First-principles data

Nb2MoAl9 in C2/m, neutral Mo-on-Al antisite (site 3 of 5), 36-atom cell, from the pure elements by DFT-r2SCAN => E$_{form}$ 2.07 eV
Ti8AlC4 in C2/m, neutral H interstitial, 26-atom cell, from the pure elements by PET-OMAD-S (machine-learned potential) => E$_{form}$ -0.59 eV
CoNi3Si8 in Fmmm, neutral Si-on-Ni antisite (site 1 of 2), 24-atom cell, from the pure elements by PET-OMat-S (machine-learned potential) => E$_{form}$ 3.55 eV
Zn4S2SeTe in P3m1, neutral S vacancy (site 1 of 4), 48-atom cell, from the pure elements by r²SCAN+SOC (remark: doubtful: it includes the strain energy of another functional's geometry) => E$_{form}$ 4.02 eV
Cr$_{2}$GaSe$_{8}$V$_{2}$ in Imm2, No. 44, neutral Se vacancy (next to 2 Cr and 1 V), 26-atom cell, μ$_{i}$ = μ$_{i}$(pure element) by DFT-HSE06 (remark: doubtful: it includes the strain energy of another functional's geometry) => E$_{form}$ 1.13 eV
Cd$_{5}$MgTe$_{6}$ in P$\bar{4}$m2, No. 115, neutral Cd vacancy (site 2 of 3), 24-atom cell, μ$_{i}$ = μ$_{i}$(pure element) by DFT-HSE06 (remark: doubtful: it includes the strain energy of another functional's geometry) => E$_{form}$ 3.53 eV
Si in P222$_{1}$, No. 17, neutral monovacancy (site 5 of 7), 72-atom cell, μ$_{i}$ = μ$_{i}$(pure element) by r²SCAN+rVV10 => E$_{form}$ 3.77 eV
CdPPd$_{5}$ in P4/mmm, No. 123, neutral N at an interstitial site, 28-atom cell, μ$_{i}$ = μ$_{i}$(pure element) by DFT-HSE06 (remark: doubtful: it includes the strain energy of another functional's geometry) => E$_{form}$ 2.77 eV
Cd$_{8}$S$_{3}$Se$_{5}$ in P3m1, No. 156, neutral S vacancy (site 3 of 3), 48-atom cell, μ$_{i}$ = μ$_{i}$(pure element) by PET-OMAD-S+D3(BJ) (machine-learned potential) => E$_{form}$ 2.78 eV
Mo$_{7}$Ti in R$\bar{3}$m, No. 166, neutral Ti vacancy, 32-site supercell, μ_Ti at the Ti-rich limit by DFT-HSE06 (remark: doubtful: it includes the strain energy of another functional's geometry) => E$_{form}$ 4.57 eV
CsI$_{6}$Rb$_{2}$Y in R3, No. 146, neutral Rb vacancy (site 1 of 2), 30-atom cell, μ$_{i}$ = μ$_{i}$(pure element) by TPSS (remark: doubtful: it includes the strain energy of another functional's geometry) => E$_{form}$ 3.99 eV
Rh14CuAl in P4/mmm, neutral Cu-on-Rh antisite (site 2 of 5), 32-atom cell, from the pure elements by DFT-PBEsol => E$_{form}$ 0.60 eV
In$_{3}$Se$_{8}$Sn$_{3}$ in R$\bar{3}$m, No. 166, neutral In vacancy (6-fold site), 28-atom cell, μ$_{i}$ = μ$_{i}$(pure element) by DFT-r2SCAN => E$_{form}$ 1.64 eV
Ba$_{2}$NiO$_{6}$U in Fm$\bar{3}$m, No. 225, neutral Li at an interstitial site, 40-atom cell, μ$_{i}$ = μ$_{i}$(pure element) by MS0 (remark: doubtful: it includes the strain energy of another functional's geometry) => E$_{form}$ 0.30 eV
AgCNO in Cmcm, No. 63, neutral N vacancy, 32-atom cell, μ$_{i}$ = μ$_{i}$(pure element) by MACE-MPA-0+D3(BJ) (machine-learned potential) => E$_{form}$ -1.63 eV
AuCu6In in P-6m2, neutral Cu vacancy (site 2 of 2), 24-atom cell, from the pure elements by PBEsol+D3 (remark: doubtful: it includes the strain energy of another functional's geometry) => E$_{form}$ 1.18 eV
NNi$_{3}$Pd in C2/m, No. 12, neutral Ni vacancy (site 1 of 3), 30-atom cell, μ$_{i}$ = μ$_{i}$(pure element) by PET-OMat-S (machine-learned potential) => E$_{form}$ 0.82 eV
Ag$_{3}$GaMgZn in P2$_{1}$/m, No. 11, neutral Ga on the Zn site, 36-atom cell, μ$_{i}$ = μ$_{i}$(pure element) by DFT-r2SCAN => E$_{form}$ 0.10 eV
Cd5S3Se2 in C2, neutral Cd vacancy (site 3 of 3), 30-atom cell, from the pure elements by DFT-PBEsol (remark: doubtful) => E$_{form}$ 3.82 eV
SSeZr in Pmn2$_{1}$, No. 31, neutral Se vacancy (site 2 of 2), 24-atom cell, μ$_{i}$ = μ$_{i}$(pure element) by r²SCAN+D3(BJ) => E$_{form}$ 3.78 eV
GaMoO$_{4}$ in I4$_{1}$md, No. 109, neutral H at an interstitial site, 36-atom cell, μ$_{i}$ = μ$_{i}$(pure element) by r²SCAN+D3(BJ) (remark: doubtful: it includes the strain energy of another functional's geometry) => E$_{form}$ -0.19 eV
InGaPAs in P-4m2, neutral As-on-P antisite (next to 4 Ga), 32-atom cell, from the pure elements by DFT-HSE06 => E$_{form}$ -0.01 eV
Al$_{5}$Mn in P2$_{1}$/m, No. 11, neutral Al vacancy (site 4 of 4), 36-site supercell, μ_Al at the Al-rich limit by DFT-PBEsol (remark: doubtful: the cells may be in different spin or electronic states, so their differences needn't come from the stated change) => E$_{form}$ 2.08 eV
H$_{6}$IrKPb in P3m1, No. 156, neutral K vacancy, 72-atom cell, μ$_{i}$ = μ$_{i}$(pure element) by DFT-HSE06 (remark: doubtful: it includes the strain energy of another functional's geometry) => E$_{form}$ 2.96 eV
K$_{2}$Te$_{2}$Zn in C2/c, No. 15, neutral Te vacancy, 30-atom cell, μ$_{i}$ = μ$_{i}$(pure element) by r²SCAN+D4+SOC (remark: doubtful: it includes the strain energy of another functional's geometry) => E$_{form}$ 3.07 eV
martensitic Co$_{2}$NbSn, neutral Co vacancy (site 1 of 2), 32-atom cell, μ$_{i}$ = μ$_{i}$(pure element) by DFT-r2SCAN (remark: doubtful) => E$_{form}$ 0.21 eV
Ga$_{4}$Rh$_{3}$ in R$\bar{3}$m, No. 166, neutral Ga vacancy (11-fold site), 28-site supercell, μ_Rh at the Rh-rich limit by SevenNet-0 (machine-learned potential) => E$_{form}$ 0.77 eV
GeSi in Imm2, No. 44, neutral Ge vacancy (next to 3 Ge and 1 Si), 32-site supercell, μ_Ge at the Ge-rich limit by DFT (LDA) => E$_{form}$ 2.77 eV
Ge$_{4}$SiSn$_{7}$ in P3m1, No. 156, neutral Si on the Ge site (site 1 of 4), 36-atom cell, μ$_{i}$ = μ$_{i}$(pure element) by DFT-PBEsol => E$_{form}$ 0.26 eV
AuLa$_{2}$Sb$_{4}$ in P$\bar{4}$m2, No. 115, neutral Au vacancy, 28-atom cell, μ$_{i}$ = μ$_{i}$(pure element) by MS0 => E$_{form}$ 1.41 eV
Pb$_{3}$SeSnTe$_{3}$ in Pmm2, No. 25, neutral interstitial Te, 32-atom cell, μ$_{i}$ = μ$_{i}$(pure element) by OFR2 (remark: doubtful: it includes the strain energy of another functional's geometry) => E$_{form}$ 1.03 eV
Ba5Ag2Sn in Fmmm, neutral Ag interstitial, 32-atom cell, from the pure elements by DFT-r2SCAN => E$_{form}$ 0.39 eV